formula & symmetry & system & theory & remark & result \\
\hline
cubic LiPtIn2 & Fm-3m & - & WC & - & lowest optical-branch frequency at the BZ center (negative for an imaginary mode) 110.9 cm^-1 \\
SrIn2O4 & Pnma & +2.4% uniaxial strain along [001], other dimensions held & PET-MAD-S 1.6+D3(BJ) (machine-learned potential) & - & E_strain 5.604 meV/atom; σ_uniaxial (tensile > 0) 5.569 GPa \\
orthorhombic ThSeF2 & Pmmn & - & revM06 & - & calculated E_g (direct) 5.096 eV \\
NiAs-type ScTe & P63/mmc & - & HSE & without LO-TO splitting & highest Γ-point phonon frequency 215 cm^-1 \\